We ran r2SCAN+rVV10 on LiTaNb2Se6 [P6322] and found that its magnetization M is 0.00 μB/atom.

We ran HSE on Y₂Mo₂O₇ pyrochlore and found that its calculated bandgap energy is 0.91 eV.

When AgAsO₂ [C2, No. 5] is calculated with r²SCAN, the calculated minimum direct band gap is 2.91 eV.

When Tl3CoF6 [C2/m] is calculated with r2SCAN+U, the magnetization M is 0.00 μB/atom.